We ran rVV10 on a sheet of PbSnSe2 (R3m) (1 layer) (remark: doubtful: the gap is so narrow that the bands may be inverted) and found that its effective mass of electrons is 0.18 mₑ.

When SnSSe (C2/c) is calculated with r2SCAN+D3(BJ) (remark: doubtful), the effective mass of electrons is 0.38 mₑ.